When carbon incorporated on the nitrogen sublattice adjacent to the nitrogen vacancy in h-BN (space group P6_3/mmc) (at the measured lattice, charge +1, spin 1/2, about Cs symmetry, nucleus: B with 2 N at 1.40 to 1.41 Å, 2.85 Å from the atom with the most spin) is calculated with HSE06 hybrid DFT (remark: in a test radical the isotropic part was over 25% off the all-electron value), the a_iso(¹¹B) is -3.53 MHz and the dipolar hyperfine coupling T of ¹¹B (A∥ = a_iso + 2T) is 0.62 MHz.